According to hybrid DFT (HSE06), the (110) surface of CaBi (P4/mmm) (5.2 Å film) has a calculated band gap of 0.00 eV.

As measured, bulk Cr2B (tetragonal, I4/mcm) has a band gap of 0 eV (metallic, no gap). According to PBEsol+SOC, the CuAl2-type dichromium boride(100) surface (5.1 Å film) (remark: doubtful) has a calculated band gap of 0.00 eV.

At the hybrid DFT (HSE06) level, the orthorhombic FrCuO(100) surface (Cmcm) (15.2 Å film) shows a calculated band gap of 1.64 eV.

According to M05-2X, monoclinic Sc₂SiGeO₇ (P2₁) has a calculated band gap of 9.98 eV.